Simulation summary

When Lu2S2BrI (space group #25) is calculated with r2SCAN+D4, the volume per atom is 30.6 A^3/atom.

We ran rVV10 on Ge2P2Te5 (space group P-3m1) and found that its volume per atom is 27.7 A^3/atom.

We ran HISS on CoCaS2O8 (space group #12) and found that its volume per atom is 12.4 A^3/atom.

We ran DFT (PBEsol) on SnIn2Te3S2 (space group #1) and found that its volume per atom is 36.0 A^3/atom.

We ran DFT (r2SCAN) on CuLiAuPSe4 (space group #82) (uniaxially strained by +0.5% along [001]) and found that its volume per atom is 22.3 A^3/atom.

We ran DFT (PBEsol) on Zn3Hg2Se4Te (space group #160) (external pressure of 6 GPa) and found that its volume per atom is 23.8 A^3/atom.

When TaAlN (space group P4/nmm) is calculated with DFT (PBEsol), the volume per atom is 13.0 A^3/atom.

We ran DFT (PBEsol) on IrNaCs2O6 (space group #225) and found that its volume per atom is 15.9 A^3/atom.

When CaGeTe2 (space group #166) is calculated with DFT (LDA), the volume per atom is 27.8 A^3/atom.

We ran DFT (r2SCAN) on Na2BeGeSe2S2 (space group C2) and found that its volume per atom is 22.4 A^3/atom.

We ran DFT (r2SCAN) on Ba2MgTeO6 (space group Fm-3m) and found that its volume per atom is 13.4 A^3/atom.

We ran DFT (PBEsol) on Mg2Be2Se3Te (space group #160) (uniaxially strained by +1% along [1-100]) and found that its volume per atom is 22.8 A^3/atom.